With r2SCAN+rVV10, we obtain for trigonal MnTl2TeO6 (space group P-31c, no. 163) a formation energy of -1.39 eV per atom.
With r2SCAN+U, we obtain for rhombohedral CoCuF3 (space group R-3c, no. 167) a formation energy of -1.79 eV per atom.
Calculations on K3Cr4F12 (space group P1) with r2SCAN+U yield a formation energy of -2.91 eV per atom.
Calculations on ThFeCo4 (space group P-6m2) with r2SCAN yield a formation energy of -0.05 eV per atom.
Calculations on half-Heusler SnRhNb with PBE yield a formation energy of -0.48 eV per atom.
Calculations on Dy3Ga2 (space group P4/mbm) (no spin) with PBE yield a formation energy of -0.52 eV per atom.
With r2SCAN, we obtain for monoclinic RuPS (space group P21/c, no. 14) a formation energy of -0.69 eV per atom.
Calculations on orthorhombic Au2Cu5O8 (space group Immm, no. 71) with r2SCAN yield a formation energy of -0.51 eV per atom.
With PBE, we obtain for rhombohedral CrGaF6 (space group R-3, no. 148) a formation energy of -2.61 eV per atom.
With r2SCAN, we obtain for β-sodium aluminum dioxide a formation energy of -2.81 eV per atom. Experiment gives it a formation enthalpy of -1137.3 kJ/mol, or -2.9468 eV/atom (298 K).
With r2SCAN, we obtain for hexagonal Hg4Cu2Sc3 (space group P-6, no. 174) a formation energy of -0.34 eV per atom.
With HSE06, we obtain for rhombohedral Co2Cs2O5 (space group R-3m, no. 166) a formation energy of -1.14 eV per atom.
With r2SCAN, we obtain for orthorhombic AlCdCsSe3 (space group C2221, no. 20) a formation energy of -1.08 eV per atom.
With PBE, we obtain for orthorhombic CrSO3 (space group Pnma, no. 62) a formation energy of -1.18 eV per atom.
With r2SCAN, we obtain for tetragonal CrBeSr2N4 (space group I-4, no. 82) a formation energy of -0.89 eV per atom.
Calculations on tetragonal CsClO4 (caesium perchlorate) (space group P4/nmm, no. 129) with r2SCAN yield a formation energy of -0.73 eV per atom. When CsClO4 (Pnma) is measured, the formation enthalpy is -443.1 kJ/mol (298 K).